Computed values

## splitting of the Ge-H bond of the SiGe model compound GeH2(SiH3)-H by the F⁻ anion in water, 3 further explicit waters, etchant at 1 mol/L, direct path with no adduct
DLPNO-CCSD(T)/CBS//B3LYP-D4 plus ωB97M-V/SMD solvation results
remark: this method missed its lab check
Gibbs energy of the transition state relative to the separated reactants (Ge-F forms, Ge-O forms, Ge-H breaks and H transfer, 25 °C): 186.1 kJ/mol

## the aqueous oxidation of the Ge-H bond of GeH2(SiH3)-H (a cluster model of SiGe) by H2O2 with NH3, 3 further explicit waters, etchant at 1 mol/L, its parts already together, one-step oxidation
ωB97M-V/SMD//B3LYP-D4 results
remark: this method missed its lab check; probably too high, as this functional overestimates saddles with a long O-O bond
free-energy barrier relative to infinitely separated reactants, Ge-O forms, H-O forms, Ge-H breaks, O-O breaks, H transfer, 25 °C: 159.9 kJ/mol